β-Si3N4(10-10) with 4.5 × 10¹⁴ NH2/cm² and 4.5 × 10¹⁴ NH/cm², etch step (*N)Si(OH)3 + H2O(g) + H2O(g) → *NH + H2O(g) + Si(OH)4(g) (H2O breaking the last Si-N back bond, with a second H2O as the proton's relay; once the site has reacted with 2 H2O; the site also has a dative bond to *NH2), 1.32 nm² supercell | HSE06-D3(BJ)//r2SCAN+rVV10 (remark: not checked against measurements) | total adsorption energy of the two co-adsorbed reactants (negative for exothermic adsorption) -1.32 eV | ΔE_rxn with reactants and products at infinite separation -0.09 eV | energy change on forming the adsorbed products from the separated reactants -1.68 eV | energy change on desorption of both gaseous product molecules 1.60 eV
substitutional defect Mg_S in an unsupported 2H-MoS2 sheet one monolayer thick | DFT-HSE06 (remark: not checked against measurements) | neutral formation energy referenced to hcp Mg and α-S 2.64 eV
hydrogenated amorphous silicon (a-Si:H) containing 10% hydrogen (H12Si108 supercell), reaction Si-H + NH3 → Si-NH2 + H2 of one molecule with one Si-H bond, at one 1.5 Å bond picked as typical, with the attacked Si bonded to H at 1.50, Si at 2.33, Si at 2.35 and Si at 2.48 Å, and the leaving H to 1 Si, in the product | r2SCAN+rVV10 (remark: a learned potential made the glass) | interatomic distance from the attacked Si center to the N of the reacting molecule 1.73 angstrom
perovskite BaTiO3 with 1 In for Ti and 1 Nb for Ti in 8 formula units, lowest arrangement found, stress-free, space group Cm, pseudocubic axes a ≤ b ≤ c, single domain at 0 K and fixed strain | DFT-PBEsol (remark: the same calculation in r2SCAN+rVV10 missed its lab check; the cell is polar, so this may be a frozen ferroelectric's response) | directionally averaged static relative permittivity ε_r 57.5 | a-axis static dielectric constant 71.1 | static relative permittivity along the b axis 71.1 | static dielectric constant along c 30.5
a-In–Ga–Zn–O with cation ratio In:Ga:Zn = 10:1:1, O atom (bonded to 3 In and 1 Zn; 3.31 Å from the defect) at an O vacancy holding one H (charge +1; as H on metal; the missing O was bonded to 2 Ga and 1 Zn; nearest metals Ga at 1.8 Å, Zn at 1.9 Å, Ga at 2.8 Å, Ga at 3.2 Å and In at 3.5 Å) | HSE06 on r2SCAN geometries (remark: such values missed their lab check; a learned potential made the glass) | oxygen-17 quadrupolar coupling C_Q 1.58 MHz
gas-phase dissociative ionization e⁻ + MgPh2 → MgPh + Ph⁺ + 2 e⁻ | B2GP-PLYP-D3(BJ)//ωB97X-D3(BJ) (remark: not checked against measurements) | 0 K thermochemical threshold energy 11.26 eV
the reaction Al(acac)* → Al* + acac* on Rh(100), acac: acetylacetonate | r2SCAN+rVV10//rev-vdW-DF2 (remark: this method puts whole depositions too far uphill) | Δ_rE for separately adsorbed species 0.62 eV
Pd2Si (palladium silicide) (P-62m), Li dissolved, Δμ_i ≤ 0 and vacancy E_f ≥ 0 as the only bounds on the rich limits, no limits from other compounds | PBEsol on r2SCAN geometries (remark: the same calculation in r2SCAN missed its lab check; this route is in doubt) | Pd-rich equilibrium activation enthalpy of diffusion via V_Pd, with its most stable site as the zero of energy 4.35 eV | Q (V_Pd mechanism, equilibrium, Si-rich, from the most stable site) 1.99 eV
Ge–Ge bond scission by aqueous HF2⁻ in Ge(SiH3)2(OH)-GeH3 (SiGe cluster model), 3 additional explicit water molecules, 1 M etchant, direct pathway without adduct formation | LC-ωPBE-D3(BJ)/SMD//B3LYP-D4 (remark: this method missed its lab check; the vibrations don't confirm a saddle) | ΔG(TS1) vs. separated reactants (Ge-F forms, Ge-Ge breaks, 25 °C) 147.3 kJ/mol
Cl interstitial in low-density amorphous InGaZnO4 (5.24 g/cm³), at a site where it rests at charge -1 as a chloride ion, with Cl bonded to In at 2.60 Å, Fermi level at the conduction band minimum, against ½Cl2 | DFT-r2SCAN (remark: a learned potential made the glass; not checked against measurements; one site in one model) | E^f (q = -1) -1.31 eV
a single W adatom on Ta(110) with Ga in a quarter of its top layer | transition-state theory on PBEsol with r2SCAN+rVV10's prefactor (remark: not checked against measurements; the added element's arrangement is assumed) | hopping rate per path in the easiest direction at 25 °C 4.1e-14 s⁻¹ | hopping rate per path in the easiest direction at 100 °C 6.6e-09 s⁻¹ | hopping rate per path in the easiest direction at 250 °C 0.0057 s⁻¹ | hopping rate per path in the easiest direction at 400 °C 11 s⁻¹
the gas-phase abstraction Ru(MeCp)2 + OH → Ru(cyclo[C(CH2)CHCHCHCH])(MeCp) + H2O | r2SCAN-D4//ωB97X-D3(BJ) (remark: the same calculation in ωB97M-V missed its lab check on transition metals' reaction enthalpies) | heat of reaction ΔH at 298 K -113.8 kJ/mol
Si(110) surface with each topmost Si atom bonded to one H atom, etch step (*Si)(*SiH)2Si(CH3) + HCl(g) → (*Si)(*SiH)SiCl(CH3) + *SiH2 (HCl breaking the Si-Si chain bond), 1.25 nm² supercell | rev-vdW-DF2//r2SCAN+rVV10 (remark: not checked against measurements) | E_ads of the reactant (negative if bound) -0.18 eV | product energy minus the sum of the isolated reactant energies 1.18 eV | energy of reaction from isolated reactants to product at the most favorable site sampled 0.81 eV
a free-standing (001) film of 10 cation layers cut from rutile (P42/mnm) TiO2, 2×2 cell, with 3 × (O added as a peroxide) on each face per 84 Å² cell | LDA on r2SCAN+rVV10 geometries (remark: not checked against measurements; these methods wrongly put other TiO2 phases below rutile) | excess energy over bulk rutile (space group P42/mnm) and isolated O2 at 0 K 404.5 meV per cation
the reaction N2H4* → 2 NH2* on Mo(321) precovered with 2.4 (Cp) per nm², 1.67 nm² cell | rev-vdW-DF2 (remark: this method missed its lab check on clean surfaces' barriers; the layer has a lower arrangement that the search missed) | reaction barrier measured from the adsorbed reactant 0.37 eV
gaseous SiMe2Br, name: bromodimethylsilicon | G0W0@ωB97X-D3(BJ)//ωB97X-D3(BJ) (remark: not checked against measurements) | E_B of occupied level 7 (numbered from the HOMO, degenerate levels grouped) 12.1 eV | E_B of occupied level 8 (numbered from the HOMO, degenerate levels grouped) 14.4 eV | E_B of occupied level 9 (numbered from the HOMO, degenerate levels grouped) 14.9 eV | E_B of occupied level 10 (numbered from the HOMO, degenerate levels grouped) 15.7 eV | E_B of occupied level 11 (numbered from the HOMO, degenerate levels grouped) 16.3 eV | E_B of occupied level 12 (numbered from the HOMO, degenerate levels grouped) 22.6 eV
gas-phase protolysis Ru(acac)3 + HI → Ru(acac)2I + Hacac, Hacac: acetylacetone (enol), acac: acetylacetonate | r2SCAN-D4//ωB97X-D3(BJ) (remark: the same calculation in ωB97M-V missed its lab check on activation energies) | enthalpy barrier at 298 K with respect to the free reactants on the doublet potential energy surface 54.2 kJ/mol
ferroelectric LiNbO3 (R3c), interstitial Ag | DFT-HSE06 (remark: a lower state may be missing; a less sure level; a charge may not be stable; the guest may have taken a host atom's site; this method missed its lab check on levels) | E_ZPL (electron capture, initial charge +2) 3.41 eV | lattice relaxation energy for electron capture by the +2 charge state 1.36 eV | mean phonon energy of the q → q − 1 electron-capture transition with q = +2 59 meV | S (Huang–Rhys, lower bound) for e⁻ capture at q = +2 23.2 | classical electron capture barrier ΔE_b (initial charge +2) 0.77 eV | PL band maximum ħω_max for radiative capture of a CBM electron in charge state +2 2.05 eV
a-In–Ga–Zn–O with cation ratio In:Ga:Zn = 2:1:3, O atom (neighbours Zn at 1.85 Å (which has 3 O), Zn at 1.92 Å (4 O), In at 2.09 Å (5 O); 2.56 Å from the defect) at an O vacancy with one H 3.0 Å away (charge 0; as H on metal; the missing O was bonded to 2 In and 2 Zn; the metals nearest to the vacant site are In at 1.8 Å, Zn at 2.1 Å, Zn at 2.1 Å, Zn at 2.5 Å and Zn at 3.4 Å) | LAK on r2SCAN geometries (remark: not checked against measurements; a learned potential made the glass; the structure isn't a minimum in HSE06; this form is never the stable one in HSE06) | isotropic component of the ¹⁷O hyperfine tensor -46.6 MHz | ¹⁷O hyperfine coupling A_xx (smallest-magnitude principal value) -38.8 MHz | intermediate-magnitude principal value of the ¹⁷O hyperfine tensor -38.8 MHz | largest-magnitude ¹⁷O A-tensor principal component -62.2 MHz
amorphous In-Zn oxide (In:Zn = 1:3), H on metal at an O vacancy holding two H (charge 0) | HSE06 on r2SCAN geometries (remark: such values missed their lab check, which had only other elements; a learned potential made the glass; some sites include a lasting rearrangement of the glass) | magnitude of the ²H NQCC C_Q, 14-site average 0.062 MHz | ²H C_Q magnitude (min. of 14 sites) 0.031 MHz | unsigned quadrupolar coupling C_Q of the ²H nucleus, greatest value among 14 sites 0.079 MHz | 1σ width of the distribution of ²H quadrupolar coupling (C_Q) magnitudes over 14 sites 0.014 MHz | mean absolute value of C_Q(H-2) over the 4 sites bonded to 1 In plus 1 Zn 0.069 MHz | ²H NQCC magnitude abs(C_Q), averaged over the 6 sites where it is bonded to 2 Zn 0.059 MHz
clean SrO-terminated (001) surface of tetragonal SrTiO3, etch step SOCl2(g) → Cl (on 4 Sr) + SOCl (on 1 O and 3 Sr), with the surface's Ti-O, Sr-O, Sr-O and Sr-O parted (SOCl2 breaking its S-Cl bond), surface unit cell of 1.21 nm² | r2SCAN+rVV10 (remark: the saddle covers only a later part of the step; the saddle may be that of another motion) | interatomic Cl-S distance in the activated complex (bond cleaved by the reaction) 3.36 angstrom | ν_imag of the transition state (lower bound) 27 cm^-1
an adlayer of EtCp on Ir(100), 1.86 nm² cell | optB88-vdW//rev-vdW-DF2 (remark: not checked against measurements) | average formation energy per adsorbate with respect to CH4 and H2 gases, 0.5 adsorbates/nm² 3.96 eV | average formation energy per adsorbate with respect to CH4 and H2 gases, 1.1 adsorbates/nm² 4.01 eV | average formation energy per adsorbate with respect to CH4 and H2 gases, 1.6 adsorbates/nm² 4.03 eV | average formation energy per adsorbate with respect to CH4 and H2 gases, 2.1 adsorbates/nm² 4.06 eV | average formation energy per adsorbate with respect to CH4 and H2 gases, 2.7 adsorbates/nm² 4.17 eV
Li_Ta in a-Cu50Ta50, mean value over the sites sampled | PBEsol on r2SCAN geometries (remark: not checked against measurements; a learned potential made the glass; only 1 site gave a value; sites were chosen for an easy hop of the host's atom) | E_b(solute–V_Ta), neighbouring pair, positive for attraction 0.34 eV
wurtzite-phase Al0.86B0.14N(0001) layer between two platinum (111) contacts held at the same potential, 8 cation layers thick, ordered alloy with minority cations in zigzag chains, fcc Pt strained to match the film, abrupt interfaces, single domain | r2SCAN+rVV10 (remark: the same calculation in HSE06 missed its lab check; an electrode reconstructed) | n-type Schottky barrier with polarisation pointing away from the interface 3.84 eV | electron Schottky barrier height with polarization pointing toward the interface 3.79 eV | hole barrier height for polarization directed away from the interface 1.30 eV | hole Schottky barrier height with polarization pointing toward the interface 1.35 eV
wurtzite ZnO with 25% Ca on the cation sublattice, (0001) film, +3% biaxial strain, one Zn36Ca12O48 SQS | DFT-r2SCAN (remark: the same calculation in r2SCAN+rVV10 missed its lab check) | ε_∞,⊥ 3.96 | out-of-plane optical dielectric constant (parallel to c) 3.93
4H-SiC (P6_3mc), defect pair of F substituting for C and vanadium substituting for Si, 4H polytype, charge -1, spin 3/2, on the hexagonal site of Si and the quasi-cubic site of C, about Cs symmetry, nucleus: V with 1 F at 1.97 Å and 3 C at 2.04 to 2.13 Å, part of the defect and with the most spin | DFT-HSE06 (remark: not checked against measurements) | vanadium-51 quadrupolar coupling C_Q 7.78 MHz | asymmetry parameter η 0.89
a-In-Ga-O (cation ratio In:Ga = 2:1), O atom (bonded to 4 In at 2.10 to 2.25 Å), quenched sample no. 6, free of defects | DFT-r2SCAN (remark: such values missed their lab check; a learned potential made the glass) | oxygen-17 quadrupolar coupling C_Q 1.89 MHz | electric field gradient asymmetry parameter 0.56
Pca2₁ Hf0.5Zr0.5O2 with 3.12% Sr on cation sites, compensated by vacancies on 1.56% of O sites, (111) thin film, in-plane biaxial strain -2%, one Zr16Hf15SrO63 quasirandom supercell, homogeneous ferroelectric switching with the path passing through the tetragonal polymorph | r2SCAN+rVV10 (remark: this method missed its lab check; the tetragonal structure is distorted; real films switch at far lower fields) | intrinsic coercive field from the maximum slope of the switching path, forward 11.9 MV/cm | E_c,int from the path's maximum slope, backward direction 6.9 MV/cm
bare monoclinic HfO2(-111), surface Hf atom (bonded to 6 O, and to Cl of the adsorbate; 1.4 Å below the adsorbate-free surface's top heavy atom; one of 4 alike) beside reacted WCl6 (split into Cl5W (on Hf and O) and Cl (on Hf)), coverage 0.76 per nm² | r2SCAN ΔSCF on r2SCAN+rVV10 geometries (remark: its lab check passed, but had no case like this; other products may be lower; less sure for a transition metal in a compound) | Hf 4f7/2 BE shift from the substrate signal -0.03 eV | ΔBE_initial(Hf 4f7/2) vs. substrate peak -0.01 eV | final-state term of ΔE_B(Hf 4f7/2) relative to the substrate peak -0.02 eV
Cu interstitial in a-WO3, E_F = E_CBM − E_g/2 | PBEsol on r2SCAN geometries (remark: not checked against measurements; a learned potential made the glass) | minimum-energy charge state q 1 e
perovskite BaTiO3, (001) film at 0% biaxial strain, space group R3m, pseudocubic axes a ≤ b | DFT (LDA) (remark: the same calculation in r2SCAN+rVV10 missed its lab check; the cell is polar, so this may be a frozen ferroelectric's response; r2SCAN+rVV10 missed a lab check of how strain shifts anatase's soft mode) | a-axis soft-mode contribution normalized to the a-axis ionic dielectric constant 0.76 | soft-mode fraction of the ionic dielectric constant along b 0.76
gas-phase dissociation Co(CO)2(NO)(NMe3) → Co(CO)(NO)(NMe3) + CO | PBE0-D3(BJ)//ωB97X-D3(BJ) (remark: not checked against measurements) | bond dissociation energy D_0 1.30 eV